Compound; Case; Theory; Remark; Result
bare molybdenum(110); "reaction C3H9Si* → CH3* + C2H6Si* at a full inhibitor layer of chlorotrimethylsilane (bound by SiMe3Cl → SiC3H9* + Cl*; 2.0 per nm²), in-plane cell area 1.54 nm²"; r²SCAN+rVV10; -; "d_TS(Si–C) of the bond cleaved in the reaction 2.27 Å; lower bound on the imaginary frequency along the reaction coordinate at the transition state 237 1/cm; zero-point energy correction to the activation energy -0.04 eV"
non-crystalline SiO2 with 4.1 surface OH groups per square nanometer; "MoCl5 adsorbed on a full inhibitor layer of octylphosphonic acid (bound by OctPO3H2 + OH* → PC8H18O3* + H2O; 4.1 per nm²), in-plane cell area 1.45 nm²"; optB88-vdW//r²SCAN+rVV10; "not checked against measurements; one patch of a glass that a learned potential made; the slab has a lower form"; non-dissociative adsorption energy (negative if bound) -0.74 eV
TiN (100), bare; "H2 adsorbed on a full inhibitor layer of methanesulfonic acid (bound by MeSO3H → CH3SO3* + ½ H2; 5.6 per nm²), in-plane cell area 1.78 nm²"; r²SCAN+rVV10; -; "Δμ_z of the cell on adsorption, with z along the outward normal and positive meaning positive end outward 0.01 e Å; Δφ on adsorption -0.01 eV; zero-point energy correction to the adsorption energy 0.05 eV; ΔS_ads (harmonic, 250 °C, 1 bar) -68 J/(mol K)"
bare tungsten(110); "reaction HfCl4 → HfCl3* + Cl* at a full inhibitor layer of octylphosphonic acid (bound by OctPO3H2 → PC8H18O3* + ½ H2; 5.4 per nm²), less one molecule per cell,, surface cell area 1.48 nm², p = 10 Pa"; transition-state theory on r²SCAN+rVV10; "not checked against measurements; a structure isn't fully relaxed; an upper limit; from a constrained structure, not a true saddle; the reference layer relaxed to a lower form; the top may be a constrained point on the way into the layer; the true top may be higher; with estimated vibrations"; "Arrhenius E_a of the reaction from the adsorbed state at 250 °C 1.85 eV; log10 of the prefactor of the reaction from the adsorbed state in s⁻¹ at 250 °C 11.6; log k (base 10, k in s⁻¹) for the surface reaction from the adsorbed state at 250 °C -6.2; log10 of the reactive sticking probability at 250 °C -19.9"
bare Ru(0001); "reaction [C12H28NSi]* + Ru(EtCp)2 → EtCp* + [C12H28NSi]Ru(EtCp)* (Ru(EtCp)2 = bis(ethylcyclopentadienyl)ruthenium) at a full inhibitor layer of (dimethylamino)dimethyl(octyl)silane (bound by SiMe2(nOct)(NMe2) → SiC12H28N* + ½ H2; 1.9 per nm²), less one molecule per cell,, 1.57 nm² cell, gas at 10 Pa"; transition-state theory on rev-vdW-DF2//r²SCAN+rVV10; "not checked against measurements; a structure isn't fully relaxed; from a constrained structure, not a true saddle; the final products' energy is unknown; the reference layer relaxed to a lower form; with estimated vibrations"; "log10 of net reaction events per site per second at 150 °C, disregarding competing reactions -36.9; log10 of net reaction events per site per second at 250 °C, disregarding competing reactions -30.2; log10 of net reaction events per site per second at 350 °C, disregarding competing reactions -25.5"
β-Si3N4(0001) terminated with 6.0 Cl/nm² and 6.0 NH/nm²; reaction Ru(dmbd)(CO)3 → Ru(dmbd)(CO)2* + CO (Ru(dmbd)(CO)3 = tricarbonyl(2,3-dimethylbutadiene)ruthenium), surface cell area 1.50 nm², p = 10 Pa; transition-state theory on ωB97M-V//r²SCAN+rVV10; r2SCAN+rVV10 missed its lab check on sticking probabilities; "log10 of net reaction events per site per second at 150 °C, disregarding competing reactions -13.0; log10 of net reaction events per site per second at 250 °C, disregarding competing reactions -10.6; log10 of net reaction events per site per second at 350 °C, disregarding competing reactions -8.9; log10 of net reaction events per site per second at 450 °C, disregarding competing reactions -7.7"
non-crystalline HfO2 with 6.7 surface OH groups per square nanometer; "MoCl5 adsorbed on a full inhibitor layer of acetylacetone (enol) (bound by Hacac + OH* → C5H7O2* + H2O; 3.3 per nm²), in-plane cell area 1.19 nm²"; transition-state theory on HSE06-D3(BJ)//r²SCAN+rVV10; "not checked against measurements; an electron may have moved between the precursor and the surface; its electronic state is in doubt; one patch of a glass that a learned potential made; the adsorbed precursor is ionized, so this holds only at about one per cell; with estimated vibrations"; "Arrhenius E_a for molecular desorption at 400 °C 0.73 eV; log10[k_des,mol (s⁻¹)] at 250 °C 9.3; log10[k_des,mol (s⁻¹)] at 400 °C 10.9; log10[k_des,mol (s⁻¹)] at 550 °C 11.9"
bare copper(111); bis(acetylacetonato)dioxomolybdenum adsorbed, in-plane cell area 1.48 nm²; transition-state theory on optB88-vdW//r²SCAN+rVV10; not checked against measurements; "Arrhenius E_a for molecular desorption at 250 °C 1.56 eV; log10[k_des,mol (s⁻¹)] at 150 °C 0.6; log10[k_des,mol (s⁻¹)] at 250 °C 4.2; log10[k_des,mol (s⁻¹)] at 350 °C 6.6; log10[k_des,mol (s⁻¹)] at 450 °C 8.3"
amorphous Al2O3 with 7.2 OH per nm²; reaction O-H* + SiHCl3 → O-SiCl3* + H2, 1.11 nm² cell, gas at 10 Pa; transition-state theory on HSE06-D3(BJ)//r²SCAN+rVV10; "r2SCAN+rVV10 missed its lab check on sticking probabilities; a higher saddle may lie on the way; includes a surface proton's move; one patch of a glass that a learned potential made; other bonds change too; the slab has a lower form"; "log10 of net reaction events per site per second at 150 °C, disregarding competing reactions 3.4; log10 of net reaction events per site per second at 250 °C, disregarding competing reactions 2.6; log10 of net reaction events per site per second at 350 °C, disregarding competing reactions 2.0; log10 of net reaction events per site per second at 450 °C, disregarding competing reactions 1.5"